Computed values

Ca2CdO3 in P-3m1, (10-10) surface, 11.7 Å film
functional: DFT-r2SCAN
ionization potential (IP): 3.47 eV